DFT results

| crystal | system | theory | remark | transition level above valence band of Ge (+1/0) [eV] |
|---|---|---|---|---|
| a Ge dangling bond (backed by three Ge) near the interface of Al2O3 on Ge(001) | 0.5 Å into the Ge from interface 2, the lower (001) face of Ge against Al2O3 | DFT-HSE06 | one site in one model; one charge is only metastable; this method failed its lab check on Si and SiC | -0.33 |